Compound; Space group; Case; Functional; Remark; Result
monoclinic ZrO₂; -; Cᵢ, charge +4, atom: Zr with 7 O at 2.00 to 2.54 Å and 1 C at 2.76 Å, 2.8 Å from the defect; r2SCAN ΔSCF; such values missed their lab check, which had only other elements; "Zr 3d core-level binding energy shift from the defect-free crystal 0.99 eV; initial-state contribution to the Zr 3d core-level shift relative to the perfect crystal 0.97 eV; ΔE_B(Zr 3d) due to final-state effects (vs. the pristine host) 0.02 eV"
HfZrO4; Pc; Zn on Hf's site, polar orthorhombic phase, Hf and Zr in alternate (001) planes, charge -2, atom: Zr with 7 O at 1.98 to 2.27 Å, 3.5 Å from the defect; r2SCAN ΔSCF; such values missed their lab check, which had only other elements; "Zr 3d core-level binding energy shift from the defect-free crystal -0.46 eV; initial-state contribution to the Zr 3d core-level shift relative to the perfect crystal -0.45 eV; ΔE_B(Zr 3d) due to final-state effects (vs. the pristine host) -0.01 eV"
a-ZrO₂/a-Al₂O₃ stack; -; "Zr atom (bonded to 6 O at 2.01 to 2.45 Å; 2.2 Å from the defect's centre; 2.8 Å into the amorphous ZrO2 from the interface) at an O vacancy (charge 0; 1.7 Å into the amorphous ZrO2 from the interface) in a stack"; r2SCAN ΔSCF on HSE06 geometries; "atoms' shifts narrowly missed their lab check; one small model of the interface"; defect-induced shift in the Zr 3d binding energy of the same atom -0.61 eV
o-phase Hf₀.₅Zr₀.₅O₂(100) on an amorphous SiO₂ layer; -; "Zr atom (bonded to 6 O at 2.04 to 2.25 Å; 2.3 Å from the defect's centre; 1.0 Å into the orthorhombic Hf0.5Zr0.5O2 from the interface) at an O vacancy (charge -1; spin moment 1 μB; 0.3 Å into the orthorhombic Hf0.5Zr0.5O2 from the interface) in a stack"; HSE06 ΔSCF; "atoms' shifts narrowly missed their lab check; one small model of the interface; the alloy is an ordered stand-in; the mean of any spin-split line; includes a move of the unpaired electrons, which photoemission may not show"; defect-induced shift in the Zr 3d binding energy of the same atom -2.06 eV